{"compound": "polar orthorhombic (Pca21) ZrO2 with Gd on 6.25% of the cation sites, Ce on 3.12% of the cation sites and compensating vacancies on 1.56% of the O sites", "system": "stress-free, one quasi-random Zr29Gd2CeO63 cell, lowest unconstrained path found for polarization reversal in 32 formula units", "method": "HSE06 on r²SCAN+rVV10 geometries", "remark": "4f levels left out", "calculated energy gap (at the transition state) [eV]": 3.66}
{"compound": "Mo(NtBu)2(NMe2)2 adsorbed on amorphous SiO2 with 2.1 OSiMe3 and 2.1 OH per nm²", "system": "coverage 0.69 per nm², intact", "method": "r²SCAN+rVV10", "remark": "not checked against measurements; one small patch, and a learned potential made the glass; the surface is metastable, as it has a lower form", "ΔE_ads (negative means binding) [eV]": -0.99}
{"compound": "TiO2 in the amorphous state", "system": "reaction Ti-O + NH3 → Ti-NH2 + H-O of one molecule with one Ti-O bond, at one 2.02 Å bond picked as typical, with the attacked Ti bonded to 6 O, and the leaving O to 3 Ti at angles of 109° and 129° to the bond, with the molecule beside it, before it reacts", "method": "r²SCAN+rVV10", "remark": "a learned potential made the glass; other bonds change too", "internuclear distance r between the attacked titanium and the leaving oxygen [Å]": 2.89, "distance between the attacked Ti and the N of the molecule [Å]": 2.10, "N(molecule)–H(transferred) distance [Å]": 1.02, "distance of the transferred hydrogen atom from the leaving oxygen atom [Å]": 2.44}
{"compound": "the gas-phase reaction BH2(nPr) → BH3 + propene", "method": "transition-state theory on ωB97M(2)//ωB97M-V", "remark": "not checked against measurements; the saddle lies below the separated products", "log10(k∞/s⁻¹) at 200 °C": 3.0, "log10(k∞/s⁻¹) at 300 °C": 4.9, "log10(k∞/s⁻¹) at 400 °C": 6.1}
{"compound": "the Ru vacancy on hcp Ru(11-20)", "system": "ideal cut", "method": "RPBE", "remark": "not checked against measurements; uses lower magnetic states in which it wasn't relaxed; this ideal face wouldn't be stable in equilibrium", "energy of formation relative to the bulk [eV]": 0.24}
{"compound": "Mo2N", "space_group": "I41/amd", "system": "randomly placed O atoms on N sites, 12.0 per 100 lattice sites, or 36% of the N sites", "method": "LDA on PBEsol geometries", "remark": "the perfect host distorts too; even the perfect host changes shape in PBEsol, so it may not keep this structure; a cell changed shape, which a film might not allow", "DOS at EF [states/(eV atom)]": 0.68}
{"compound": "H2O + SiH4 reaction yielding SiH3(OH) + H2 in water", "system": "undissociated molecules at 1 mol/L in pure water, no explicit solvent", "method": "r²SCAN-D4/SMD//B3LYP-D4", "remark": "checked against only a few measurements", "Gibbs free energy of reaction at 25 °C [kJ mol⁻¹]": -58.9}
{"compound": "the C11b WSi2(110) / 2.8 O atoms per nm² / C11b WSi2(110) junction", "system": "listed from the bottom up, close-packed rows parallel", "method": "r²SCAN", "remark": "this method missed its lab check; an idealized interface; a lower structure may exist", "work of separation W_sep at the weakest plane [J/m^2]": 3.38}
{"compound": "the gas-phase reaction Al(nPr)3 → Al(nPr)2 + nPr", "method": "a collision-limit estimate on ωB97M-V//PBE0-D3(BJ)", "remark": "not checked against measurements", "log10(k∞,max/s⁻¹) at 200 °C": -16.3, "log10(k∞,max/s⁻¹) at 300 °C": -9.7, "log10(k∞,max/s⁻¹) at 400 °C": -5.1}
{"compound": "Y2Al", "space_group": "Pnma, #62", "system": "r2SCAN structure, axes b < a < c", "method": "LAK + Boltzmann transport with a constant relaxation time", "remark": "the same calculation in r2SCAN missed its lab check on Hall coefficients for a constant mean free path", "initial slope dρ_H/dB of the ordinary Hall resistivity for B ∥ a at 295 K (negative if electron-like) [×10⁻¹⁰ m³/C]": -0.053, "weak-field ordinary Hall coefficient at 295 K with the magnetic field along the b axis [×10⁻¹⁰ m³/C]": 2.96, "weak-field ordinary Hall constant at 295 K for a c-axis field (positive if hole-like) [×10⁻¹⁰ m³/C]": -7.41, "direction-averaged ordinary low-field Hall coefficient RH at 295 K (negative for electrons) [×10⁻¹⁰ m³/C]": -1.50}
{"compound": "a (111) superlattice of perovskite SrTiO3 and SrHfO3", "system": "2 and 2 cation planes in turn, stress-free, space group Pc, pseudocubic axes a ≤ b ≤ c", "method": "PBEsol", "remark": "the same calculation in r2SCAN+rVV10 missed its lab check; omits the quantum motion that keeps real SrTiO3 non-polar", "soft TO mode frequency for E ∥ a [1/cm]": 92, "soft-mode wavenumber along b [1/cm]": 71, "polar soft-mode frequency ωSM along c [1/cm]": 71, "fractional soft-mode contribution to ε_ion along a": 0.32, "fraction of the b-axis ionic permittivity due to the soft mode": 0.11, "fraction of the c-axis ionic permittivity due to the soft mode": 0.11}
{"compound": "gaseous Ga(SiCl3)Cl2⁻", "system": "doublet, anion of: dichloro(trichlorosilyl)gallium", "method": "ωB97X-D3(BJ)", "charge on the Ga atom from Hirshfeld population analysis (HPA) [e]": 0.08, "Hirshfeld charge on the trichlorosilyl ligand [e]": -0.37, "q_Hirshfeld of each terminal Cl on the central Ga [e]": -0.35, "spin population (Hirshfeld) of the gallium atom": 0.65, "Hirshfeld spin population on the trichlorosilyl ligand": 0.19, "Hirshfeld spin population of each monatomic Cl ligand on the central Ga": 0.08}